Simulation summary

Crystal  Case  Method  Remark  Result
low-density a-InGaZnO4 (ρ = 4.75 g/cm³)  In atom (with a share of the trapped electrons; neighbours O at 2.13, 2.16, 2.16 and 2.20 Å; nearest metal In at 2.84 Å; 1.89 Å from the defect) at an O vacancy holding one H (charge -1; as H on metal; the missing O was bonded to 3 In; nearest metals In at 1.6 Å, In at 1.9 Å, In at 2.1 Å, Zn at 3.0 Å and Zn at 3.3 Å)  HSE06 on r2SCAN geometries  such values missed their lab check, which had only other elements; a learned potential made the glass; it may ionize in a larger cell; metals trap two of the electrons, and in HSE06 such forms are almost never as stable as charge +1; the sign means little, as η is near 1  ¹¹⁵In quadrupolar coupling constant C_Q 140 MHz; electric field gradient asymmetry parameter 0.97
In2O3 in the amorphous phase  In atom (bonded to 5 O; 3.00 Å from the defect) at an O vacancy (charge 0; the missing O was bonded to 4 In; nearest metals In at 1.8 Å, In at 2.0 Å, In at 2.6 Å, In at 3.0 Å and In at 3.7 Å)  HSE06 on r2SCAN geometries  such values missed their lab check, which had only other elements; a learned potential made the glass; it may ionize in a larger cell  ¹¹⁵In quadrupolar coupling constant C_Q 319 MHz
amorphous In-Ga-Zn oxide (In:Ga:Zn = 4:1:1)  In atom (bonded to 6 O at 2.04 to 2.33 Å), defect-free, quenched sample 2  LAK on r2SCAN geometries  such values missed their lab check, which had only other elements; a learned potential made the glass; the sign means little, as η is near 1  ¹¹⁵In quadrupolar coupling constant C_Q -143 MHz
amorphous In-Ga mixed oxide with a molar In-to-Ga ratio of 1:1  In atom (bonded to 6 O; 2.74 Å from the defect) at interstitial H (charge +1; as a hydroxyl; nearest metals Ga at 2.5 Å, Ga at 2.7 Å, In at 2.7 Å, In at 2.7 Å and Ga at 2.8 Å)  HSE06 on r2SCAN geometries  such values missed their lab check, which had only other elements; a learned potential made the glass  ¹¹⁵In quadrupolar coupling constant C_Q -146 MHz
amorphous In-Ga-Zn oxide (In:Ga:Zn = 3:1:2)  In atom (bonded to 6 O; 3.46 Å from the defect) at interstitial H (charge -1; as H on metal; nearest metals Zn at 1.8 Å, In at 1.9 Å, Zn at 2.5 Å, In at 2.7 Å and Ga at 3.3 Å)  HSE06 on r2SCAN geometries  such values missed their lab check, which had only other elements; a learned potential made the glass; usually not the lowest form at this charge; includes a lasting rearrangement of the glass; the sign means little, as η is near 1  ¹¹⁵In quadrupolar coupling constant C_Q -198 MHz
amorphous In-Zn oxide (In:Zn = 1:5)  In atom (bonded to 5 O; 3.39 Å from the defect) at an O vacancy holding one H (charge +1; as H on metal; the missing O was bonded to 3 In; nearest metals In at 2.1 Å, In at 2.2 Å, In at 2.9 Å, In at 3.5 Å and Zn at 3.6 Å)  HSE06 on r2SCAN geometries  such values missed their lab check, which had only other elements; a learned potential made the glass  ¹¹⁵In quadrupolar coupling constant C_Q 260 MHz
a-InGaZnO (In:Ga:Zn = 5:1:3)  In atom (bonded to 6 O; 3.68 Å from the defect) at interstitial H (charge +1; as a hydroxyl; nearest metals Zn at 2.4 Å, In at 2.6 Å, Ga at 2.6 Å, In at 2.8 Å and In at 3.1 Å)  r²SCAN  such values missed their lab check, which had only other elements; a learned potential made the glass; the sign means little, as η is near 1  ¹¹⁵In quadrupolar coupling constant C_Q 118 MHz; electric field gradient asymmetry parameter 0.93
a-InGaZnO (In:Ga:Zn = 2:1:1)  In atom (with a share of the trapped electrons; neighbours O at 2.08, 2.09 and 2.17 Å; nearest metal Zn at 2.86 Å; 1.47 Å from the defect) at an O vacancy (charge 0; the missing O was bonded to 1 In, 1 Ga and 2 Zn; nearest metals In at 1.5 Å, Ga at 1.8 Å, Zn at 1.8 Å, Zn at 2.8 Å and Ga at 3.7 Å)  HSE06 on r2SCAN geometries  such values missed their lab check, which had only other elements; a learned potential made the glass  ¹¹⁵In quadrupolar coupling constant C_Q 302 MHz; electric field gradient asymmetry parameter 0.52
amorphous In-Zn mixed oxide with a molar In-to-Zn ratio of 1:1  In atom (with a share of the trapped electrons; neighbours O at 2.08, 2.15, 2.26 and 2.31 Å; nearest metal In at 2.87 Å; 2.76 Å from the defect) at interstitial H (charge -1; as a hydroxyl; nearest metals Zn at 2.5 Å, Zn at 2.6 Å, Zn at 2.7 Å, In at 2.8 Å and Zn at 3.0 Å)  r²SCAN  such values missed their lab check, which had only other elements; a learned potential made the glass; it may ionize in a larger cell; metals trap two of the electrons, and in HSE06 such forms are almost never as stable as charge +1; includes a lasting rearrangement of the glass  ¹¹⁵In quadrupolar coupling constant C_Q 175 MHz; electric field gradient asymmetry parameter 0.61
a-InGaZnO (In:Ga:Zn = 1:2:1)  In atom (bonded to 5 O; 2.56 Å from the defect) at interstitial H (charge +1; as a hydroxyl; nearest metals Ga at 2.4 Å, In at 2.6 Å, In at 2.7 Å, In at 2.9 Å and In at 3.0 Å)  LAK on r2SCAN geometries  such values missed their lab check, which had only other elements; a learned potential made the glass  ¹¹⁵In quadrupolar coupling constant C_Q -273 MHz
amorphous In-Ga-Zn oxide (In:Ga:Zn = 4:2:3)  In atom (neighbours O at 2.12, 2.13, 2.15 and 2.22 Å; H at 1.87 Å; nearest metal In at 3.10 Å; 1.87 Å from the defect) at an O vacancy holding one H (charge +1; as H on metal; the missing O was bonded to 2 In and 1 Zn; nearest metals In at 2.0 Å, Zn at 2.1 Å, In at 2.1 Å, Ga at 3.5 Å and In at 3.5 Å)  LAK on r2SCAN geometries  such values missed their lab check, which had only other elements; a learned potential made the glass  ¹¹⁵In quadrupolar coupling constant C_Q 158 MHz; electric field gradient asymmetry parameter 0.67
amorphous In-Zn mixed oxide with a molar In-to-Zn ratio of 2:1  In atom (bonded to 6 O; 3.38 Å from the defect) at an O vacancy holding two H (charge 0; as two H on metals; the missing O was bonded to 2 In and 2 Zn; nearest metals In at 2.1 Å, Zn at 2.2 Å, Zn at 2.3 Å, In at 2.3 Å and Zn at 3.3 Å)  HSE06 on r2SCAN geometries  such values missed their lab check, which had only other elements; a learned potential made the glass  ¹¹⁵In quadrupolar coupling constant C_Q -293 MHz
amorphous In-Ga mixed oxide with a molar In-to-Ga ratio of 3:1  In atom (bonded to 6 O at 2.07 to 2.39 Å), melt-quench model no. 1, without defects  LAK on r2SCAN geometries  such values missed their lab check, which had only other elements; a learned potential made the glass  ¹¹⁵In quadrupolar coupling constant C_Q -254 MHz
a-InGaZnO (In:Ga:Zn = 3:1:1)  In atom (bonded to 5 O; 3.17 Å from the defect) at an O vacancy holding one H (charge +1; as H on metal; the missing O was bonded to 3 In and 1 Ga; nearest metals Ga at 1.7 Å, In at 2.3 Å, In at 2.6 Å, In at 2.7 Å and In at 3.3 Å)  HSE06 on r2SCAN geometries  such values missed their lab check, which had only other elements; a learned potential made the glass  ¹¹⁵In quadrupolar coupling constant C_Q 242 MHz
a-InGaZnO (In:Ga:Zn = 2:2:1)  In atom (neighbours O at 2.09, 2.14, 2.17, 2.20 and 2.39 Å; nearest metal Ga at 3.08 Å; 3.12 Å from the defect) at interstitial H (charge +1; as a hydroxyl; nearest metals Ga at 2.5 Å, Ga at 2.5 Å, In at 2.6 Å, Ga at 2.7 Å and In at 3.1 Å)  LAK on r2SCAN geometries  such values missed their lab check, which had only other elements; a learned potential made the glass  ¹¹⁵In quadrupolar coupling constant C_Q 266 MHz; electric field gradient asymmetry parameter 0.54
amorphous In-Zn mixed oxide with a molar In-to-Zn ratio of 1:3  In atom (bonded to 5 O; 3.75 Å from the defect) at an O vacancy (charge +2; the missing O was bonded to 1 In and 4 Zn; nearest metals Zn at 2.0 Å, Zn at 2.0 Å, In at 2.3 Å, Zn at 2.8 Å and Zn at 2.9 Å)  LAK on r2SCAN geometries  such values missed their lab check, which had only other elements; a learned potential made the glass  ¹¹⁵In quadrupolar coupling constant C_Q -175 MHz
a-InGaZnO (In:Ga:Zn = 2:1:2)  In atom (bonded to 6 O; 2.91 Å from the defect) at interstitial H (charge -1; as a hydroxyl; nearest metals Ga at 2.3 Å, In at 2.4 Å, Zn at 2.7 Å, In at 2.7 Å and Zn at 2.8 Å)  r²SCAN  such values missed their lab check, which had only other elements; a learned potential made the glass; it may ionize in a larger cell; metals trap two of the electrons, and in HSE06 such forms are almost never as stable as charge +1  ¹¹⁵In quadrupolar coupling constant C_Q 117 MHz; electric field gradient asymmetry parameter 0.81
amorphous In-Zn mixed oxide with a molar In-to-Zn ratio of 5:1  In atom (bonded to 6 O; 3.21 Å from the defect) at interstitial H (charge -1; as H on metal; nearest metals In at 1.9 Å, In at 2.3 Å, Zn at 2.6 Å, Zn at 2.9 Å and In at 3.2 Å)  HSE06 on r2SCAN geometries  such values missed their lab check, which had only other elements; a learned potential made the glass; usually not the lowest form at this charge  ¹¹⁵In quadrupolar coupling constant C_Q -315 MHz
a-InGaZnO (In:Ga:Zn = 5:1:6)  In atom (bonded to 6 O; to 5 O without the defect; 2.93 Å from the defect) at an O vacancy (charge 0; the missing O was bonded to 3 In and 1 Zn; nearest metals In at 1.5 Å, Zn at 1.8 Å, In at 2.3 Å, In at 2.9 Å and Zn at 3.3 Å)  LAK on r2SCAN geometries  such values missed their lab check, which had only other elements; a learned potential made the glass; the sign means little, as η is near 1  ¹¹⁵In quadrupolar coupling constant C_Q -307 MHz
a-InGaZnO (In:Ga:Zn = 10:1:1)  In atom (bonded to 5 O and 1 H; to 5 O without the defect; 2.10 Å from the defect) at an O vacancy holding two H (charge 0; as two H on metals; the missing O was bonded to 3 In and 1 Zn; nearest metals In at 2.1 Å, In at 2.2 Å, Zn at 2.3 Å, In at 3.1 Å and In at 3.2 Å)  LAK on r2SCAN geometries  such values missed their lab check, which had only other elements; a learned potential made the glass  ¹¹⁵In quadrupolar coupling constant C_Q 190 MHz
amorphous In-Ga-Zn oxide (In:Ga:Zn = 1:3:2)  In atom (neighbours O at 2.05, 2.06 and 2.21 Å; H at 1.73 Å; nearest metal Ga at 3.05 Å; 1.73 Å from the defect) at interstitial H (charge -1; as H on metal; nearest metals In at 1.7 Å, Zn at 1.9 Å, Ga at 2.3 Å, Ga at 2.9 Å and In at 3.3 Å)  r²SCAN  such values missed their lab check, which had only other elements; a learned potential made the glass; usually not the lowest form at this charge  ¹¹⁵In quadrupolar coupling constant C_Q 380 MHz; electric field gradient asymmetry parameter 0.86
a-InGaZnO (In:Ga:Zn = 1:1:2)  In atom (bonded to 5 O at 2.04 to 2.25 Å), melt-quench model no. 1, without defects  r2SCAN with semicore states  such values missed their lab check, which had only other elements; a learned potential made the glass; the sign means little, as η is near 1  ¹¹⁵In quadrupolar coupling constant C_Q -199 MHz